DFT results

PBEsol predicts that the (110) surface of MnRuCoSi [F-43m] (6.1 Å film) has a specific surface energy of 2.39 J m-2.
HSE06 predicts that CaLa2InO [P2/m] has a density of states N(E) averaged over approximately EF ± 0.4 eV of 0.418 states/eV per atom.